Computed values

- Si(111) with one F on each top Si atom, etch step F(g) → F (on the site's own Si), with none of the surface's bonds parted (the first reaction of F• near the Si-Si back bond of (*Si)3SiF), 1.15 nm² cell: r2SCAN+rVV10 (remark: its electronic state is in doubt) zero-point correction to the reaction energy (from the separated reactants to the product) 0.05 eV